[rev-vdW-DF2] NbWTe4 (space group P-6m2), I atom occupying a Te lattice site (next to 3 W), 6.25% I-doped: DOS within ~0.4 eV of EF = 0.487 states/eV per atom